DFT results

r2SCAN+rVV10//rev-vdW-DF2 predicts that the reaction W(C6H6)2(g) + 5 SiH2Cl2(g) → WSi2(s) + 3 SiCl2(g) + 6 C2H2(g) + 3 H2(g) + 4 HCl(g) (remark: this method missed its lab check, putting depositions too far uphill) has a reaction energy (electronic) of 19.54 eV, a free energy of reaction, ΔGr, at 200 °C and a partial pressure of 1 bar for each gas of 11.41 eV, a free energy of reaction, ΔGr, at 300 °C and a partial pressure of 1 bar for each gas of 9.90 eV and a free energy of reaction, ΔGr, at 400 °C and a partial pressure of 1 bar for each gas of 8.37 eV.
RPBE//rev-vdW-DF2 gives the reaction Ru(CH3)Cp(CO)2(g) + chd(g) → Ru(s) + C6H6(g) + CpH(g) + 2 CO(g) + CH4(g) (chd: 1,3-cyclohexadiene) (remark: this method missed its lab check, putting depositions too far uphill) a reaction energy (electronic) of 0.44 eV, a free energy of reaction, ΔGr, at 200 °C and a partial pressure of 1 bar for each gas of -1.73 eV, a free energy of reaction, ΔGr, at 300 °C and a partial pressure of 1 bar for each gas of -2.14 eV and a free energy of reaction, ΔGr, at 400 °C and a partial pressure of 1 bar for each gas of -2.54 eV.
optB88-vdW//rev-vdW-DF2 gives the reaction 4 RuAl(s) + Ru(acac)2(CO)2(g) → 2 Al2O3(s) + 5 Ru(s) + 17/2 C(s) + 7/2 CH4(g) (acac: acetylacetonate) (remark: this method missed its lab check, putting depositions too far uphill) a reaction energy (electronic) of -19.44 eV, a free energy of reaction, ΔGr, at 200 °C and a partial pressure of 1 bar for each gas of -19.98 eV, a free energy of reaction, ΔGr, at 300 °C and a partial pressure of 1 bar for each gas of -20.04 eV and a free energy of reaction, ΔGr, at 400 °C and a partial pressure of 1 bar for each gas of -20.08 eV.
RPBE//rev-vdW-DF2 predicts that the reaction of gaseous Ti(C₆H₆)₂ with 2 SiH₃N(CH₃)₂(g) to give solid TiSi₂, 2 C₆H₆(g), 2 CH₃NCH₂(g) and 4 H₂(g) (remark: this method missed its lab check, putting depositions too far uphill) has a reaction energy (electronic) of 0.36 eV, a free energy of reaction, ΔGr, at 200 °C and a partial pressure of 1 bar for each gas of -3.01 eV, a free energy of reaction, ΔGr, at 300 °C and a partial pressure of 1 bar for each gas of -3.62 eV and a free energy of reaction, ΔGr, at 400 °C and a partial pressure of 1 bar for each gas of -4.23 eV.
RPBE//rev-vdW-DF2 gives the reaction 2 Al(CH3)2Cl(g) + 1/2 [CoCl2]2(g) + H2(g) → Co(s) + 2 Al(CH3)Cl2(g) + 2 CH4(g) (remark: this method missed its lab check, putting depositions too far uphill) a reaction energy (electronic) of -3.75 eV, a free energy of reaction, ΔGr, at 200 °C and a partial pressure of 1 bar for each gas of -3.55 eV, a free energy of reaction, ΔGr, at 300 °C and a partial pressure of 1 bar for each gas of -3.55 eV and a free energy of reaction, ΔGr, at 400 °C and a partial pressure of 1 bar for each gas of -3.53 eV.
r2SCAN+rVV10//rev-vdW-DF2 gives the reaction 22/5 Al3Sc(s) + ScCp2Cl(g) → 33/10 Al4C3(s) + 0.03333 Sc2C3(s) + 1/3 ScCl3(s) + 5 ScH2(s) (remark: this method missed its lab check, putting depositions too far uphill) a reaction energy (electronic) of -7.92 eV, a free energy of reaction, ΔGr, at 200 °C and a partial pressure of 1 bar for each gas of -7.25 eV, a free energy of reaction, ΔGr, at 300 °C and a partial pressure of 1 bar for each gas of -6.87 eV and a free energy of reaction, ΔGr, at 400 °C and a partial pressure of 1 bar for each gas of -6.50 eV.
optB88-vdW//rev-vdW-DF2 predicts that the reaction MoOCl4(g) + 11/4 SiH3CH3(g) → MoSi2(s) + 3/4 SiCl4(g) + CO(g) + 17/4 H2(g) + 7/4 CH4(g) + HCl(g) (remark: this method missed its lab check, putting depositions too far uphill) has a reaction energy (electronic) of -0.70 eV, a free energy of reaction, ΔGr, at 200 °C and a partial pressure of 1 bar for each gas of -3.59 eV, a free energy of reaction, ΔGr, at 300 °C and a partial pressure of 1 bar for each gas of -4.12 eV and a free energy of reaction, ΔGr, at 400 °C and a partial pressure of 1 bar for each gas of -4.66 eV.
r2SCAN+rVV10//rev-vdW-DF2 gives the reaction Ti(CH3CH(CH3)O)4(g) + 3/2 [AlI3]2(g) + 5/2 H2(g) → Al3Ti(s) + 4 CH3C(CH3)O(g) + 9 HI(g) (remark: this method missed its lab check, putting depositions too far uphill) a reaction energy (electronic) of 16.30 eV, a free energy of reaction, ΔGr, at 200 °C and a partial pressure of 1 bar for each gas of 9.43 eV, a free energy of reaction, ΔGr, at 300 °C and a partial pressure of 1 bar for each gas of 8.21 eV and a free energy of reaction, ΔGr, at 400 °C and a partial pressure of 1 bar for each gas of 7.00 eV.
optB88-vdW//rev-vdW-DF2 gives the reaction 1/2 RuSi(s) + SiH3N(CH3)2(g) → 1/4 Ru2Si3(s) + 1/4 Si3N4(s) + 1/2 H2(g) + 2 CH4(g) (remark: not checked against measurements) a reaction energy (electronic) of -3.28 eV, a free energy of reaction, ΔGr, at 200 °C and a partial pressure of 1 bar for each gas of -3.95 eV, a free energy of reaction, ΔGr, at 300 °C and a partial pressure of 1 bar for each gas of -4.08 eV and a free energy of reaction, ΔGr, at 400 °C and a partial pressure of 1 bar for each gas of -4.22 eV.
rev-vdW-DF2 gives the reaction 3 Mo(CO)6(g) + 1/2 Si2H6(g) → Mo3Si(s) + 18 CO(g) + 3/2 H2(g) (remark: this method missed its lab check, putting depositions too far uphill) a reaction energy (electronic) of 13.74 eV, a free energy of reaction, ΔGr, at 200 °C and a partial pressure of 1 bar for each gas of 1.99 eV, a free energy of reaction, ΔGr, at 300 °C and a partial pressure of 1 bar for each gas of -0.24 eV and a free energy of reaction, ΔGr, at 400 °C and a partial pressure of 1 bar for each gas of -2.44 eV.
RPBE//rev-vdW-DF2 predicts that the reaction 1/2 [RhCl3]2(g) + SiH3CH3(g) → Rh(s) + SiCl3CH3(g) + 3/2 H2(g) (remark: this method missed its lab check, putting depositions too far uphill) has a reaction energy (electronic) of -3.88 eV, a free energy of reaction, ΔGr, at 200 °C and a partial pressure of 1 bar for each gas of -4.29 eV, a free energy of reaction, ΔGr, at 300 °C and a partial pressure of 1 bar for each gas of -4.36 eV and a free energy of reaction, ΔGr, at 400 °C and a partial pressure of 1 bar for each gas of -4.44 eV.
RPBE//rev-vdW-DF2 gives the reaction Co(iPr-dad)2(g) + 3/2 Al(CH3)2Cl(g) → CoAl(s) + 1/2 AlCl3(g) + 23/6 CH3CHCH2(g) + 4 HCN(g) + 7/2 CH4(g) (iPr-dad: 1,4-diisopropyl-1,4-diazabutadiene) (remark: this method missed its lab check, putting depositions too far uphill) a reaction energy (electronic) of 1.89 eV, a free energy of reaction, ΔGr, at 200 °C and a partial pressure of 1 bar for each gas of -5.73 eV, a free energy of reaction, ΔGr, at 300 °C and a partial pressure of 1 bar for each gas of -7.15 eV and a free energy of reaction, ΔGr, at 400 °C and a partial pressure of 1 bar for each gas of -8.57 eV.
r2SCAN+rVV10//rev-vdW-DF2 gives the reaction NiCp2(g) + SiH3CH3(g) → NiSi(s) + 11/5 CpH(g) + 7/5 H2(g) (remark: this method missed its lab check, putting depositions too far uphill) a reaction energy (electronic) of -0.59 eV, a free energy of reaction, ΔGr, at 200 °C and a partial pressure of 1 bar for each gas of -1.52 eV, a free energy of reaction, ΔGr, at 300 °C and a partial pressure of 1 bar for each gas of -1.70 eV and a free energy of reaction, ΔGr, at 400 °C and a partial pressure of 1 bar for each gas of -1.88 eV.
rev-vdW-DF2 predicts that the reaction Cu(dmap)2(g) + H2(g) → Cu(s) + 2 Hdmap(g) (Hdmap: 1-dimethylamino-2-propanol, dmap: 1-dimethylamino-2-propoxide) (remark: this method missed its lab check, putting depositions too far uphill) has a reaction energy (electronic) of -1.51 eV, a free energy of reaction, ΔGr, at 200 °C and a partial pressure of 1 bar for each gas of -1.64 eV, a free energy of reaction, ΔGr, at 300 °C and a partial pressure of 1 bar for each gas of -1.71 eV and a free energy of reaction, ΔGr, at 400 °C and a partial pressure of 1 bar for each gas of -1.77 eV.
r2SCAN+rVV10//rev-vdW-DF2 predicts that the reaction Co(CO)3(NO)(g) + 3 SiH3Cl(g) → CoSi2(s) + SiHCl3(g) + 3 CO(g) + 4 H2(g) + NO(g) (remark: this method missed its lab check, putting depositions too far uphill) has a reaction energy (electronic) of 1.83 eV, a free energy of reaction, ΔGr, at 200 °C and a partial pressure of 1 bar for each gas of -1.28 eV, a free energy of reaction, ΔGr, at 300 °C and a partial pressure of 1 bar for each gas of -1.85 eV and a free energy of reaction, ΔGr, at 400 °C and a partial pressure of 1 bar for each gas of -2.43 eV.
rev-vdW-DF2 predicts that the net deposition reaction MoCl₅ (g) + 5⁄2 H₂O (g) -> Mo (s) + 5⁄4 O₂ (g) + 5 HCl (g) (remark: this method missed its lab check, putting depositions too far uphill) has a reaction energy (electronic) of 6.73 eV, a free energy of reaction, ΔGr, at 200 °C and a partial pressure of 1 bar for each gas of 4.63 eV, a free energy of reaction, ΔGr, at 300 °C and a partial pressure of 1 bar for each gas of 4.29 eV and a free energy of reaction, ΔGr, at 400 °C and a partial pressure of 1 bar for each gas of 3.95 eV.
r2SCAN+rVV10//rev-vdW-DF2 gives the reaction 3 Ni(EtCp)2(g) + AlCl3(g) → Ni3Al(s) + 6 cyclo[C(CHCH3)CHCHCHCH](g) + 3/2 H2(g) + 3 HCl(g) (remark: this method missed its lab check, putting depositions too far uphill) a reaction energy (electronic) of 7.64 eV, a free energy of reaction, ΔGr, at 200 °C and a partial pressure of 1 bar for each gas of 2.25 eV, a free energy of reaction, ΔGr, at 300 °C and a partial pressure of 1 bar for each gas of 1.31 eV and a free energy of reaction, ΔGr, at 400 °C and a partial pressure of 1 bar for each gas of 0.36 eV.
optB88-vdW//rev-vdW-DF2 gives the reaction ScCp3(g) + 63/5 Al(CH3)2Cl(g) → Al3Sc(s) + 33/10 AlCp(g) + 63/10 Al(CH3)Cl2(g) + 3/2 H2(g) + 87/5 CH3(g) (remark: this method missed its lab check, putting depositions too far uphill) a reaction energy (electronic) of 36.95 eV, a free energy of reaction, ΔGr, at 200 °C and a partial pressure of 1 bar for each gas of 26.07 eV, a free energy of reaction, ΔGr, at 300 °C and a partial pressure of 1 bar for each gas of 24.20 eV and a free energy of reaction, ΔGr, at 400 °C and a partial pressure of 1 bar for each gas of 22.35 eV.
optB88-vdW//rev-vdW-DF2 gives the reaction Cu(acac)2(g) + 4 Al(C2H5)3(g) → CuAl2(s) + 2 Al(C2H5)2(acac)(g) + 8 C2H4(g) + 4 H2(g) (acac: acetylacetonate) (remark: this method missed its lab check, putting depositions too far uphill) a reaction energy (electronic) of 1.39 eV, a free energy of reaction, ΔGr, at 200 °C and a partial pressure of 1 bar for each gas of -4.94 eV, a free energy of reaction, ΔGr, at 300 °C and a partial pressure of 1 bar for each gas of -6.03 eV and a free energy of reaction, ΔGr, at 400 °C and a partial pressure of 1 bar for each gas of -7.12 eV.
optB88-vdW//rev-vdW-DF2 predicts that the reaction 1/2 [RhCl(CO)2]2(g) + 3/2 [Al(CH3)2Cl]2(g) + 2 H2(g) → RhAl(s) + 2 Al(CH3)Cl2(g) + 2 CO(g) + 4 CH4(g) (remark: this method missed its lab check, putting depositions too far uphill) has a reaction energy (electronic) of -1.88 eV, a free energy of reaction, ΔGr, at 200 °C and a partial pressure of 1 bar for each gas of -4.32 eV, a free energy of reaction, ΔGr, at 300 °C and a partial pressure of 1 bar for each gas of -4.85 eV and a free energy of reaction, ΔGr, at 400 °C and a partial pressure of 1 bar for each gas of -5.36 eV.
r2SCAN+rVV10//rev-vdW-DF2 predicts that the reaction Ta(CH3O)5(g) + 2 SiCl4(g) → TaSi2(s) + 5 CO(g) + 7/2 H2(g) + 8 HCl(g) (remark: this method missed its lab check, putting depositions too far uphill) has a reaction energy (electronic) of 17.78 eV, a free energy of reaction, ΔGr, at 200 °C and a partial pressure of 1 bar for each gas of 7.19 eV, a free energy of reaction, ΔGr, at 300 °C and a partial pressure of 1 bar for each gas of 5.37 eV and a free energy of reaction, ΔGr, at 400 °C and a partial pressure of 1 bar for each gas of 3.55 eV.
optB88-vdW//rev-vdW-DF2 predicts that the reaction 3 RhSi(s) + SiH4(g) → Rh3Si4(s) + 2 H2(g) (remark: not checked against measurements) has a reaction energy (electronic) of -0.15 eV, a free energy of reaction, ΔGr, at 200 °C and a partial pressure of 1 bar for each gas of -0.66 eV, a free energy of reaction, ΔGr, at 300 °C and a partial pressure of 1 bar for each gas of -0.75 eV and a free energy of reaction, ΔGr, at 400 °C and a partial pressure of 1 bar for each gas of -0.85 eV.
RPBE//rev-vdW-DF2 gives the reaction 9 NiSi2(s) + Ni(CH2CHCH2)Cp(g) → 10 NiSi(s) + 8 SiC(s) + 5 H2(g) (remark: this method missed its lab check, putting depositions too far uphill) a reaction energy (electronic) of -3.96 eV, a free energy of reaction, ΔGr, at 200 °C and a partial pressure of 1 bar for each gas of -6.43 eV, a free energy of reaction, ΔGr, at 300 °C and a partial pressure of 1 bar for each gas of -6.72 eV and a free energy of reaction, ΔGr, at 400 °C and a partial pressure of 1 bar for each gas of -7.03 eV.
rev-vdW-DF2 predicts that the reaction Ir(MeCp)(chd)(g) → Ir(s) + chd(g) + 17/18 cyclo[C(CH2)CHCHCHCH](g) + 1/3 CH4(g) (chd: 1,3-cyclohexadiene) (remark: this method missed its lab check, putting depositions too far uphill) has a reaction energy (electronic) of 0.38 eV, a free energy of reaction, ΔGr, at 200 °C and a partial pressure of 1 bar for each gas of -0.77 eV, a free energy of reaction, ΔGr, at 300 °C and a partial pressure of 1 bar for each gas of -0.99 eV and a free energy of reaction, ΔGr, at 400 °C and a partial pressure of 1 bar for each gas of -1.21 eV.
optB88-vdW//rev-vdW-DF2 predicts that the reaction Ni(EtCp)2(g) + 3 AlH3(N(CH3)3)(g) → NiAl3(s) + 2 cyclo[C(CHCH3)CHCHCHCH](g) + 3 N(CH3)3(g) + 11/2 H2(g) (remark: this method missed its lab check, putting depositions too far uphill) has a reaction energy (electronic) of 0.33 eV, a free energy of reaction, ΔGr, at 200 °C and a partial pressure of 1 bar for each gas of -4.03 eV, a free energy of reaction, ΔGr, at 300 °C and a partial pressure of 1 bar for each gas of -4.84 eV and a free energy of reaction, ΔGr, at 400 °C and a partial pressure of 1 bar for each gas of -5.66 eV.
rev-vdW-DF2 gives the reaction Pt(acac)2(g) + 3 SiH2Cl2(g) → PtSi(s) + 2 CH3C(O)CHCCH2(g) + 2 SiCl2(g) + H2(g) + 2 HCl(g) + 2 H2O(g) (acac: acetylacetonate) (remark: this method missed its lab check, putting depositions too far uphill) a reaction energy (electronic) of 5.16 eV, a free energy of reaction, ΔGr, at 200 °C and a partial pressure of 1 bar for each gas of 0.99 eV, a free energy of reaction, ΔGr, at 300 °C and a partial pressure of 1 bar for each gas of 0.19 eV and a free energy of reaction, ΔGr, at 400 °C and a partial pressure of 1 bar for each gas of -0.62 eV.
r2SCAN+rVV10//rev-vdW-DF2 gives the reaction 1/2 [CoCl2]2(g) + 6 SiHCl3(g) → CoSi(s) + 5 SiCl4(g) + 3 H2(g) (remark: this method missed its lab check, putting depositions too far uphill) a reaction energy (electronic) of -2.79 eV, a free energy of reaction, ΔGr, at 200 °C and a partial pressure of 1 bar for each gas of -2.98 eV, a free energy of reaction, ΔGr, at 300 °C and a partial pressure of 1 bar for each gas of -3.00 eV and a free energy of reaction, ΔGr, at 400 °C and a partial pressure of 1 bar for each gas of -3.02 eV.
optB88-vdW//rev-vdW-DF2 gives the reaction RuCp2(g) + [AlH(CH3)2]3(g) → RuAl(s) + 2 Al(CH3)3(g) + 2 CpH(g) + 1/2 H2(g) (remark: this method missed its lab check, putting depositions too far uphill) a reaction energy (electronic) of 0.18 eV, a free energy of reaction, ΔGr, at 200 °C and a partial pressure of 1 bar for each gas of -1.78 eV, a free energy of reaction, ΔGr, at 300 °C and a partial pressure of 1 bar for each gas of -2.18 eV and a free energy of reaction, ΔGr, at 400 °C and a partial pressure of 1 bar for each gas of -2.57 eV.
optB88-vdW//rev-vdW-DF2 gives the reaction of gaseous Ni(CO)₄ with 2 SiH₃CH₃(g) to give solid NiSi₂, 4 CO(g), 2 H₂(g) and 2 CH₄(g) (remark: this method missed its lab check, putting depositions too far uphill) a reaction energy (electronic) of 1.16 eV, a free energy of reaction, ΔGr, at 200 °C and a partial pressure of 1 bar for each gas of -1.85 eV, a free energy of reaction, ΔGr, at 300 °C and a partial pressure of 1 bar for each gas of -2.43 eV and a free energy of reaction, ΔGr, at 400 °C and a partial pressure of 1 bar for each gas of -3.02 eV.
r2SCAN+rVV10//rev-vdW-DF2 predicts that the reaction CH3OH(g) → 1/4 CO2(g) + 3/4 CH4(g) + 1/2 H2O(g) (remark: not checked against measurements) has a reaction energy (electronic) of -0.70 eV, a free energy of reaction, ΔGr, at 200 °C and a partial pressure of 1 bar for each gas of -1.01 eV, a free energy of reaction, ΔGr, at 300 °C and a partial pressure of 1 bar for each gas of -1.06 eV and a free energy of reaction, ΔGr, at 400 °C and a partial pressure of 1 bar for each gas of -1.11 eV.